DFT results

Formula	Case	Theory	Remark	Result
amorphous Si3N4 with 4.3 NH2 and 4.3 NH per nm²	reaction [C3H4F3S]* + MoCl5 → Cl* + [C3H4F3S]MoCl4 at a full inhibitor layer of CF3C2H4SH (bound by CF3C2H4SH + NH2* → C3H4SF3* + NH3; 3.4 per nm²), 1.16 nm² cell	r2SCAN+rVV10	an unconfirmed saddle; one patch of a glass that a learned potential made; the slab has a lower form	transition-state Mo–S distance (reacting atoms) 2.35 Å; transition-state Cl–Si distance (reacting atoms) 2.37 Å; transition-state Mo–Cl distance (reacting atoms) 2.51 Å; transition-state S–Si distance (reacting atoms) 2.62 Å
amorphous Al2O3 with 7.2 OH per 100 Å² of surface	reaction [C6H5S]* + Mo(CO)6 → [C6H5S]Mo(CO)5* + CO at a full inhibitor layer of benzenethiol (bound by PhSH + OH* → C6H5S* + H2O; 2.7 per nm²), less one molecule per cell,, 1.11 nm² cell	r2SCAN+rVV10	one patch of a glass that a learned potential made; the slab has a lower form	transition-state Mo–S distance (reacting atoms) 3.22 Å; transition-state Mo–C distance (reacting atoms) 2.89 Å
clean tungsten (110) surface	reaction [C2H5S]* + Mo(CO)6 → [C2H5S]Mo(CO)5* + CO at a full inhibitor layer of ethanethiol (bound by EtSH → C2H5S* + ½ H2; 6.1 per nm²), less one molecule per cell,, 1.48 nm² cell	r2SCAN+rVV10	an unconfirmed saddle; other bonds change too	transition-state Mo–S distance (reacting atoms) 3.24 Å; transition-state Mo–C distance (reacting atoms) 2.99 Å
bare Mo(110)	reaction [C4H9S]* + MoCl5 → Cl* + [C4H9S]MoCl4* at a full inhibitor layer of butanethiol (bound by BuSH → C4H9S* + ½ H2; 5.9 per nm²), less one molecule per cell,, 1.54 nm² cell	r2SCAN+rVV10	-	shorter of the two reacting Mo-S distances at the TS 2.42 Å; TS Mo···S distance, longer reacting contact 3.27 Å; shorter of the two reacting Mo-Cl distances at the TS 2.56 Å; TS Mo···Cl distance, longer reacting contact 2.83 Å